DFT results

MgZnSe$_{2}$ [#8], +1.6% biaxial (100) strain at constant perpendicular cell length by PET-MAD-S 1.6 (machine-learned potential) → strain energy per atom 4.697 meV atom⁻¹, direction-averaged in-plane stress σ$_{ip}$ (positive for tension) 1.857 GPa